First-principles data

crystal & symmetry & method & remark & formation energy [eV atom⁻¹] \\
\hline
AuRb$_5$O$_2$Te & #123 & OFR2 & - & -1.1 \\
IrRuLaAsP & #20 & OFR2 & doubtful: it includes the strain energy of another functional's geometry & -0.9 \\
Pt$_2$SrSi & #180 & r²SCAN+SOC & doubtful: it includes the strain energy of another functional's geometry & -1.0 \\
IrBaGe & #198 & r²SCAN-L & doubtful: it includes the strain energy of another functional's geometry & -0.7 \\
ordered LaSe$_{0.5}$S$_{0.5}$Te$_2$ & #38 & rVV10 & - & -1.3 \\
TaAu5 & P4/mmm & LDA & doubtful: it includes the strain energy of another functional's geometry & 0.0 \\
Sn$_2$NbS$_4$Se$_2$ & #12 & MACE-MPA-0 (machine-learned potential) & doubtful: it includes the strain energy of another functional's geometry & -0.5 \\
Lu$_2$GeTe & #122 & LDA & doubtful: it includes the strain energy of another functional's geometry & -0.4 \\
CePdAl3 & I4mm & r²SCAN+D3(BJ) & - & -0.7 \\
MnCuSrTe$_3$ & #11 & HSE06 & doubtful: it includes the strain energy of another functional's geometry & -0.8 \\
Nb$_2$Ta$_5$ & #139 & SevenNet-l3i5 (machine-learned potential) & - & 0.0 \\
HfTi2Se6 & P-31m & rVV10 & - & -1.1 \\